An N atom (in C8H25HfN4; bonded to 2 C and Hf; accepting an H bond from O; one of 2 alike) of reacted Hf(NMe2)4 (turned into C8H25HfN4 (with H from the slab, on O)) on (0001)-oriented 4H-SiC with a single OH attached to every outermost silicon atom (surface coverage 1.02 nm⁻²) was studied in r2SCAN on r2SCAN+rVV10 geometries (remark: an idealized termination; other products may be lower), where its Bader charge on N in the ground state equals -1.27 e, its QTAIM charge of N in the presence of the core hole, including the hole's charge equals -1.19 e, its adsorbate Bader electron gain in the core-hole state (overstates charge transfer) equals 0.14 and its spread of the N 1s initial-state shifts across like atoms (highest minus lowest) equals 0.25 eV. An N atom (in NH2; bonded to 2 H, and to 2 Ru of the surface; one of 2 alike) of the adsorbed product of the step N2H4 → NH2* + NH2* (N2H4 dissociates at its N-N bond) on bare Ru(0001) (coverage 0.99 per nm²) was studied in r2SCAN on r2SCAN+rVV10 geometries (remark: the product may have lower forms), where its Bader charge on N in the ground state equals -1.15 e, its QTAIM charge of N in the presence of the core hole, including the hole's charge equals -1.24 e and its adsorbate Bader electron gain in the core-hole state (overstates charge transfer) equals 0.62. Within r2SCAN on r2SCAN+rVV10 geometries, a surface N atom (bonded to 2 H and Si, and to Cl of the adsorbate; donating an H bond to N; 0.8 Å below the adsorbate-free surface's top heavy atom) beside intact adsorbed ClF3 on amorphous Si3N4 with 4.3 NH2 and 4.3 NH per nm² (coverage 0.86 per nm²) (remark: one small patch, and a learned potential made the glass; the surface is metastable, as it has a lower form; at best metastable, as a reacted form is lower) is found to have a Bader charge on N in the ground state of -1.36 e and a QTAIM charge of N in the presence of the core hole, including the hole's charge of -1.33 e. Within r2SCAN, a H interstitial defect in boron nitride (BN) in F-43m, #216 (charge +1, atom: N with 1 H at 1.01 Å and 3 B at 1.56 Å, 1.0 Å from the defect) is found to have a ground-state Bader charge of N of -1.79 e and a change in N Bader charge relative to the perfect crystal of 0.40 e. An N atom (in a molecule with no bond to the surface; bonded to 2 C and Si; accepting an H bond from O) of intact adsorbed SiMe3(NMe2) on a-SiO2 functionalized with OH at 4.1 groups/nm² (surface coverage 0.69 nm⁻²) was studied in r2SCAN on r2SCAN+rVV10 geometries (remark: one small patch, and a learned potential made the glass; the surface is metastable, as it has a lower form), where its Bader charge on N in the ground state equals -1.46 e, its QTAIM charge of N in the presence of the core hole, including the hole's charge equals -1.31 e and its adsorbate Bader electron gain in the core-hole state (overstates charge transfer) equals 0.12. Within r2SCAN on r2SCAN+rVV10 geometries, an N atom (in C2H6N; bonded to 2 C, and to Ti of the surface) of the adsorbed product of the step SiMe2(NMe2)2 → SiMe2(NMe2)* + NMe2* on bare TiN(100) (coverage 0.86 per nm²) (remark: the product may have lower forms) is found to have a Bader charge on N in the ground state of -1.22 e, a QTAIM charge of N in the presence of the core hole, including the hole's charge of -1.19 e and an adsorbate Bader electron gain in the core-hole state (overstates charge transfer) of 0.56. Within r2SCAN on r2SCAN+rVV10 geometries, an N atom (in C6H16NSi; bonded to 2 C and Si, and to Al of the surface) of reacted SiH3(NiPr2) (split into C6H16NSi (on Al and O) and H (on Al)) on clean α-Al2O3(0001) (surface coverage 0.73 nm⁻²) (remark: other products may be lower) is found to have a Bader charge on N in the ground state of -1.57 e, a QTAIM charge of N in the presence of the core hole, including the hole's charge of -1.36 e and an adsorbate Bader electron gain in the core-hole state (overstates charge transfer) of 0.16. P on N's site next to a vacancy of N in wurtzite GaN in P63mc (charge +1, atom: N with 4 Ga at 1.91 to 1.99 Å, 3.2 Å from the defect) was studied in r2SCAN, where its ground-state Bader charge of N equals -1.60 e and its change in N Bader charge relative to the perfect crystal equals 0.01 e. An N atom (bonded to N and O, and to Ta of the surface) of intact adsorbed N2O on distorted form of the adsorbate-free c-TaN(100) surface (surface coverage 0.65 nm⁻²) was studied in r2SCAN on r2SCAN+rVV10 geometries (remark: the thin slab distorts; the surface is metastable, as it has a lower form; at best metastable, as a reacted form is lower), where its Bader charge on N in the ground state equals -0.28 e, its QTAIM charge of N in the presence of the core hole, including the hole's charge equals -0.45 e and its adsorbate Bader electron gain in the core-hole state (overstates charge transfer) equals 0.84. A surface N atom (bonded to 3 Al, and to Si of the adsorbate; 0.1 Å above the adsorbate-free surface's top heavy atom) beside reacted SiF4 (split into F3Si (on Al and N) and F (on Al)) on bare AlN(10-10) surface (surface coverage 1.08 nm⁻²) was studied in r2SCAN on r2SCAN+rVV10 geometries (remark: other products may be lower), where its Bader charge on N in the ground state equals -2.37 e and its QTAIM charge of N in the presence of the core hole, including the hole's charge equals -1.75 e. Within r2SCAN, Al on Zn's site next to N on O's site in wurtzite ZnO in P63mc (charge 0, atom: N with 1 Al at 1.81 Å and 3 Zn at 1.94 to 1.95 Å, part of the defect) is found to have a ground-state Bader charge of N of -1.77 e. Within r2SCAN on r2SCAN+rVV10 geometries, an N atom (in C8H25HfN4; bonded to H, 2 C and Hf; donating an H bond to O) of reacted Hf(NMe2)4 (turned into C8H25HfN4 (with H from the slab, on Hf and O)) on OH-terminated m-HfO2(001) (7.6 bridging OH nm⁻²) (surface coverage 0.95 nm⁻²) (remark: other products may be lower) is found to have a Bader charge on N in the ground state of -1.27 e, a QTAIM charge of N in the presence of the core hole, including the hole's charge of -1.25 e and an adsorbate Bader electron gain in the core-hole state (overstates charge transfer) of 0.15.